Computed values

We ran LDA on lead substituting for scandium in rhombohedral Y₂Sc₂GaN₅ (yttrium scandium gallium nitride) in R3̄m, #166 (site fraction 1/6) (remark: doubtful: it includes the strain energy of another functional's geometry) and found that its substitutional energy is 6.72 eV.

We ran MS1 on P substituting for N (next to 3 Mg and 3 Ta) in Mg4Ta3MnN8 in R-3m (1 in 16) and found that its N(E) within ~0.4 eV of E_F is 0.252 states/eV per atom, its spin polarization around the Fermi energy is -26.09 %, its net spin magnetic moment per cell is 2.574 μB and its maximum spin magnetic moment on a single atom is 1.613 μB.

When the monoclinic intermetallic Mg₂Ga₂Al₃ (010) surface in C2/m, #12 (10.1 Å thick film) is calculated with HSE06, the work function is 4.31 eV.

When Hf6InPb in P-6m2 is calculated with HSE06, the calculated bandgap energy is 0.00 eV.

We ran r²SCAN+D3(BJ)-ATM on indium substituting for silver in tetragonal intermetallic LaPd₄Ag₂ in I4/mmm, #139 (site fraction 1/8) and found that its substitutional energy is -1.30 eV.

When the (010) face of orthorhombic K₂LiInAs₂ (potassium lithium indium arsenide) in Cmce, #64 (7.8 Å thick film) is calculated with PET-MAD-S 1.6 (machine-learned potential), the surface energy γ is 0.17 J/m^2.

When Hf4Zr4CN in C2/m is calculated with HSE06, the mean atomic volume is 18.9 Å³ per atom.

When the orthorhombic Pb₃SeTe₂ (001) surface in Immm, #71 (13.4 Å thick film) is calculated with WC (remark: doubtful: it includes the strain energy of another functional's geometry), the surface energy γ is 0.36 J/m^2.

We ran LDA on tetragonal intermetallic Nb₃VCr₂Co₂ in I4mm, #107 and found that its N(E) within ~0.4 eV of E_F is 1.072 states/eV per atom.

We ran HSE06 on the hexagonal intermetallic Pd₃Cu (0001) surface in P6₃/mmc, #194 (8.9 Å thick film) and found that its work function is 5.11 eV.

We ran TM on monoclinic Ba₂Sr₄N₃H₃ in C2/m, #12 and found that its conduction-band effective mass is 0.61 mₑ.

We ran HSE06 on the (112̄0) face of trigonal SrOs₂O₆ (strontium osmium oxide) in P3̄1m, #162 (10.6 Å thick film) (remark: doubtful: the cells may differ in a second way, such as a distortion that only some of them made, so their differences needn't come from the stated change) and found that its ionization energy is 4.78 eV.

We ran LDA on the rock-salt gallium(II) telluride (110) surface in Fm3̄m, #225 (8.2 Å thick film) and found that its N(E) within ~0.2 eV of E_F is 0.420 states/eV per atom.

We ran PBEsol on tetragonal intermetallic Pd₂AuZn in P4/mmm, #123 and found that its N(E) within ~0.4 eV of E_F is 0.297 states/eV per atom.

We ran PBEsol on a neutral thallium-site vacancy in tetragonal Cs₂TlCl₅ (cesium thallium chloride) in I4mm, #107 (32 atoms per supercell) and found that its net spin magnetic moment per cell is 1 μB and its maximum spin magnetic moment on a single atom is 0.305 μB.

When the (112̄0) face of hexagonal Ti₄CrAlC₂ (titanium chromium aluminum carbide) in P6̄m2, #187 (7.5 Å thick film) is calculated with r2SCAN (remark: doubtful: the cells may be in different spin or electronic states, so their differences needn't come from the stated change), the surface energy γ is 2.24 J/m^2.

We ran r2SCAN on tetragonal Al₄NPAs₂ in I4̄2m, #121 and found that its ΔE_f is -0.75 eV/atom.

We ran PBEsol on arsenic substituting for germanium (site 3 of 5) in orthorhombic SnGe₅Si₈ in Imm2, #44 (site fraction 1/10) and found that its calculated largest E_g near the Fermi energy is 0.211 eV and its calculated energy of the lowest unoccupied state relative to the highest occupied state is 0.000 eV.

When the (100) surface of ZrCoGe in P4/nmm (13.3 Å film) is calculated with PET-OMat-S (machine-learned potential), the surface energy γ is 1.90 J/m^2.

When the tetragonal intermetallic Ru₄Ir₄Co (100) surface in I4/mmm, #139 (8.0 Å thick film) is calculated with r2SCAN, the N(E) within ~0.2 eV of E_F is 1.145 states/eV per atom, the spin polarization around the Fermi energy is -10.51 % and the maximum spin magnetic moment on a single atom is 1.785 μB.

We ran PBEsol on hexagonal intermetallic YNiZn₄ in P6̄m2, #187 and found that its bulk modulus B_0 is 107 GPa.

We ran HSE06 on orthorhombic CoCuCrS₄ (cobalt copper chromium sulfide) in P222, #16 (remark: doubtful) and found that its total magnetic moment per atom is 0.29 Bohr magnetons per atom.

When a neutral cobalt-on-indium antisite in rhombohedral InCoF₆ (indium cobalt fluoride) in R3̄, #148 (32 atoms per supercell) is calculated with r2SCAN (remark: doubtful: the cells may differ in a second way, such as a distortion that only some of them made, so their differences needn't come from the stated change), the N(E) within ~0.4 eV of E_F is 0.213 states/eV per atom.

We ran MACE-MPA-0 (machine-learned potential) on the tetragonal intermetallic SrPt₄Ga₂ (001) surface in P4₂/mnm, #136 (4.0 Å thick film) and found that its surface energy γ is 1.17 J/m^2.